Computed values

Compound & Case & Functional & Remark & Result \\
\hline
SrTiO$_3$ perovskite & (111) film at 0% biaxial strain, space group R3c & HSE06 on r2SCAN+rVV10 geometries & not checked against measurements; its symmetry isn't settled & calculated VBM–CBM gap 3.5 eV \\
RP Ba$_3$Ti$_2$O$_7$ & (001) film at +2% biaxial strain, space group Fmm2 & HSE06 on r2SCAN+rVV10 geometries & not checked against measurements & calculated VBM–CBM gap 4.1 eV \\
cubic zinc-blende AlN with 25% of the cations substituted by Y & stress-free, one quasi-random Al36Y12N48 cell & GGA-PBEsol & the same calculation in HSE06 missed its lab check & calculated VBM–CBM gap (counting any defect levels) 2.7 eV \\
polar orthorhombic (Pca21) Hf0.25Zr0.75O2 with uncompensated vacancies on 1.56% of the O sites & stress-free, one quasi-random Zr24Hf8O63 cell, uniform polarization reversal with oxygen crossing the cation planes, through Pbcm & HSE06 on r2SCAN+rVV10 geometries & - & calculated VBM–CBM gap (at the transition state) 2.6 eV \\